DFT results

InClBr2 (space group C2)
functional: HSE06+D3
cell length a: 6.632 angstrom
b: 11.68 angstrom
lattice parameter c: 6.756 angstrom
theoretical density: 4.127 g/cm3
⟨dNN⟩: 2.611 angstrom
lattice angle β of the conventional cell: 107.5 °

Sc3Pd2Ni (space group P-3m1)
functional: SG4
calculated band gap Eg: 0.0 eV

HfTaSi, (001) film, about 7 Å thick (on the ordered crystal's own axes), with Ti for the outermost Hf
functional: r2SCAN
work function: 3.7 eV

Pb3Sn3S2Se4 (space group P-3m1), (10-10) surface, 10.9 Å film
functional: HISS
E_vac − E_CBM: 4.0 eV

Rb2LiCoCl6 (space group P-3m1), (11-20) surface, 10.3 Å film
functional: r2SCAN
surface energy γ: 0.2 J/m2

Ba2SrPd4Sn3 (space group P-4m2)
functional: r2SCAN
cell length a: 4.804 angstrom
lattice parameter c: 11.24 angstrom

WReSe4 (space group Pmmn), 2D sheet, 3 layers
functional: rVV10
electronic DOS in a window of about ±0.2 eV centered on the Fermi energy: 0.430 states/eV per atom

chalcopyrite CuAlSe2 (space group I-42d), Te atom occupying an Al lattice site (Te_Al), 1 in 8
functional: r2SCAN
cell length a: 5.620 angstrom
lattice parameter c: 11.23 angstrom
mean distance between the dopant and its 4 nearest neighbours: 2.835 angstrom
lattice volume change on a per-atom basis: 2.560 %

Cd2SeTe (space group Pm)
functional: PBEsol+D3(BJ)
calculated E_gap (HOMO-LUMO): 0.130 eV

RbK2Cl3 (space group Immm), (010) surface, 12.7 Å film
functional: PBE0@PBE
E_vac − E_CBM: 0.7 eV

Heusler NbRu2Al
functional: r2SCAN
electronic DOS in a window of about ±0.4 eV centered on the Fermi energy: 0.072 states/eV per atom

YNi4GaAl2 (space group R-3m)
functional: r2SCAN
atomic volume: 14 Å³ per atom

Cu4Zn3Al2 (space group P-3m1), (10-10) surface, 3.6 Å film
functional: LDA
electronic DOS in a window of about ±0.2 eV centered on the Fermi energy: 0.454 states/eV per atom

La2Pd4ZnAl3 (space group C222), Ge substituting for Al (4-fold site), 1 in 9
functional: MACE-MPA-0 (machine-learned potential)
remark: doubtful
energy of substitution: -0.1 eV

FePt2Au, (11-20) thin film, about 8 Å thick, with Li for the outermost Au
functional: HSE06
work function: 4.2 eV

PdRh3Ni4As2P2 (space group I4mm)
functional: PBEsol
atomic volume: 12 Å³ per atom